Computed values

| Formula | Symmetry | Functional | Fraction of the phonon thermal conductivity carried by interband tunneling at 300 K (r2SCAN BTE) [%] | Ratio of the largest to the smallest principal lattice thermal conductivity at 300 K in r2SCAN with van der Waals interactions | Worst-direction phonon thermal conductivity k_ph at 300 K (Boltzmann transport, r2SCAN) [W/mK] | Mean phonon Γ/ω (r2SCAN+vdW, 300 K) [%] | Average lattice thermal conductivity at 300 K from the Boltzmann transport equation with r2SCAN [W/mK] |
|---|---|---|---|---|---|---|---|
| monoclinic InSbS4 | No. 10 | Boltzmann equation in r2SCAN+rVV10 | 1.74 | 6.44 | 1.79 | 2.2 | 7.82 |